DFT results

With hybrid DFT (HSE06), we obtain for near-interfacial V_O defect with one H atom added, a-La2O3 on a-SiO2 (depth in a-La2O3 = 0.5 Å, relative to interface 1) (remark: one site in one model; the defect moves or rebonds away from this site; a lower state of another sort isn't counted; a lower structure may be missing; the passivant doesn't stay bonded at the defect; a nearby site is lower; includes a wider rearrangement of the stack; an unsure charge correction; not checked against measurements) an Eb (positive if bound) vs. interstitial H 3.5 Å into amorphous SiO2, EF at the valence band maximum of amorphous La2O3 of 0.60 eV.